Calculated properties

Crystal, Symmetry, System, Theory, Remark, Softest optical mode frequency at q = 0 (negative if unstable) [cm^-1]
Heusler MnNi2Ge, -, -, PBEsol, -, 138.2
InGaAl2SbAs3, #38, -, MACE-MPA-0 (machine-learned potential), -, 44.45
AlBNAs, #160, (10-10)-plane biaxial strain: -0.75%, PET-OMat-S (machine-learned potential), -, 150.6
Rb4PBr, #187, -, PBE+D3(BJ), -, 36.81
BiIn2GaO6, #146, -, vdW-DF, -, 105.7
Mg3SeTe2, #119, -, SevenNet-0 (machine-learned potential), -, 50.76
cubic GaAs, -, (001)-plane biaxial strain: -1.5%, bond-order (force field), -, 310.1
Ga4Al4N7As, Cm, -, PET-OMat-S (machine-learned potential), -, 83.57
Mg2GeCuO4, #160, -, SevenNet-l3i5 (machine-learned potential), -, -74.70
MgHfO3, #160, -, r2SCAN, -, -71.25
TaSi4C5, #8, -, GFN1-xTB (tight binding), -, 54.92
RhIr3O8, P2/m, -, MACE-MPA-0 (machine-learned potential), -, 98.74
In3GaNAs3, #25, -, PBEsol, -, 27.61
MgCdZnSe3, #156, -, PET-OMAD-S (machine-learned potential), -, 37.29
VMnO3, R32, -, SevenNet-l3i5 (machine-learned potential), -, -144.1
GeSi2, #44, -, GFN1-xTB (tight binding), -, 86.34
Si5C4Ge, #156, -, PET-OMAD-S (machine-learned potential), -, 22.29
TaSbO5, #10, -, MACE-MPA-0 (machine-learned potential), doubtful, -41.60
marcasite FeS2, Pnnm, +1% biaxial strain in the (001) plane, PBE, -, 198.4
Fe4PtNi3, #139, -, PET-OMat-S (machine-learned potential), -, 109.8
Ga2TeSe, P-6m2, at 1 GPa, PET-OMat-S+D3(BJ) (machine-learned potential), -, 22.90
BaCaF2Cl2, #160, -, SevenNet-l3i5 (machine-learned potential), -, 45.32
B5N2P2As, #8, -, MACE-MPA-0 (machine-learned potential), -, 155.8
Pb2CGe, #6, -, PET-OMat-S (machine-learned potential), -, 11.85
2H-SiC, #186, uniaxial strain ∥ [11-20]: -1.5%, EDIP (force field), -, 305.1
WS2, -, sheet, PET-OMat-S (machine-learned potential), -, 286.5
GaAlSb2, #160, -, SevenNet-0 (machine-learned potential), -, 52.59
SnCdSeTe, #25, -, PBEsol, -, 42.02
Ti, P6/mmm, -, PBE, -, 135.4
MnCuHg2, #123, -, MACE-MPA-0 (machine-learned potential), -, 53.38
wurtzite GaSb, -, shear strain of +2.25% between the [1-100] and [11-20] directions, PBEsol, -, 36.11
PbSi5C2Ge4, #6, -, GFN1-xTB (tight binding), -, 40.74